When La2PdO4 in Cmce is calculated with DFT-r2SCAN, the electron effective mass mn* (density of states) is 4.6 m0, the effective density of states in the conduction band at room temperature is 2.5e+20 cm^-3, the spacing of the two lowest CBs is 2.87 eV, the hole mass is 2.2 m0, the mdh* is 15 m0 and the effective density of states at the valence band edge at room temperature is 1.5e+21 cm^-3. We ran DFT-r2SCAN on silver indium tungstate in #13 and found that its electron effective mass mn* (density of states) is 6.3 m0, its effective density of states in the conduction band at room temperature is 4e+20 cm^-3, its spacing of the two lowest CBs is 0.07 eV, its hole mass is 9.2 m0, its mdh* is 9.6 m0 and its effective density of states at the valence band edge at room temperature is 7.4e+20 cm^-3. We ran DFT-r2SCAN on half-Heusler HfNiPb and found that its electron effective mass mn* (density of states) is 1.6 m0, its effective density of states in the conduction band at room temperature is 5.3e+19 cm^-3, its spacing of the two lowest CBs is 1.79 eV, its hole mass is 0.62 m0, its mdh* is 2.0 m0 and its effective density of states at the valence band edge at room temperature is 7.2e+19 cm^-3. When C28H46Mn in #2 is calculated with r²SCAN+rVV10, the electron effective mass mn* (density of states) is 14 m0, the effective density of states in the conduction band at room temperature is 1.3e+21 cm^-3, the energy of the next same-spin conduction band above the lowest conduction band is 1.78 eV, the absolute energy difference between the majority- and minority-spin conduction band edges is 1.28 eV, the mdh* is 12 m0 and the effective density of states at the valence band edge at room temperature is 1.1e+21 cm^-3. We ran r²SCAN+U on RbNa2MoF6 in Pnnm and found that its electron effective mass mn* (density of states) is 0.39 m0, its effective density of states in the conduction band at room temperature is 6.1e+18 cm^-3, its energy of the next same-spin conduction band above the lowest conduction band is 1.11 eV, its absolute energy difference between the majority- and minority-spin conduction band edges is 0.09 eV, its hole mass is 20 m0 and its mdh* is 12 m0. When Li2CaCeCl8 in #2 is calculated with r²SCAN+rVV10, the electron effective mass mn* (density of states) is 38 m0, the effective density of states in the conduction band at room temperature is 5.8e+21 cm^-3, the spacing of the two lowest CBs is 0.13 eV, the hole mass is 7.4 m0, the mdh* is 9.2 m0 and the effective density of states at the valence band edge at room temperature is 7e+20 cm^-3. We ran r²SCAN+U on ScCrO4 in #20 and found that its electron effective mass mn* (density of states) is 1.7 m0, its effective density of states in the conduction band at room temperature is 5.3e+19 cm^-3, its energy of the next same-spin conduction band above the lowest conduction band is 0.48 eV, its absolute energy difference between the majority- and minority-spin conduction band edges is 1.05 eV, its hole mass is 4.7 m0 and its mdh* is 5.6 m0. When ordered ZnSiSb0.5As1.5 in #5 is calculated with DFT-r2SCAN, the electron effective mass mn* (density of states) is 0.15 m0, the effective density of states in the conduction band at room temperature is 1.5e+18 cm^-3, the spacing of the two lowest CBs is 0.64 eV, the hole mass is 0.32 m0, the mdh* is 0.40 m0 and the effective density of states at the valence band edge at room temperature is 6.3e+18 cm^-3. When Gd2CI2 in P-3m1 is calculated with r²SCAN+rVV10, the electron effective mass mn* (density of states) is 1.6 m0, the effective density of states in the conduction band at room temperature is 5.2e+19 cm^-3, the energy of the next same-spin conduction band above the lowest conduction band is 0.00 eV, the hole mass is 0.99 m0, the mdh* is 1.5 m0 and the effective density of states at the valence band edge at room temperature is 4.8e+19 cm^-3. We ran r²SCAN+rVV10 on C6H5O3N in #11 and found that its electron effective mass mn* (density of states) is 3.1 m0, its effective density of states in the conduction band at room temperature is 1.4e+20 cm^-3, its spacing of the two lowest CBs is 0.34 eV, its hole mass is 3.1 m0, its mdh* is 2.9 m0 and its effective density of states at the valence band edge at room temperature is 1.2e+20 cm^-3. When CaFeCmHfO6 in #216 is calculated with r²SCAN+U, the electron effective mass mn* (density of states) is 39 m0, the effective density of states in the conduction band at room temperature is 6e+21 cm^-3, the energy of the next same-spin conduction band above the lowest conduction band is 0.01 eV, the hole mass is 1.7 m0, the mdh* is 5.3 m0 and the effective density of states at the valence band edge at room temperature is 3e+20 cm^-3. When RbCoAsO4 in #148 is calculated with r²SCAN+U, the electron effective mass mn* (density of states) is 0.44 m0, the effective density of states in the conduction band at room temperature is 7.4e+18 cm^-3, the energy of the next same-spin conduction band above the lowest conduction band is 0.34 eV, the hole mass is 12 m0, the mdh* is 11 m0 and the effective density of states at the valence band edge at room temperature is 8.7e+20 cm^-3.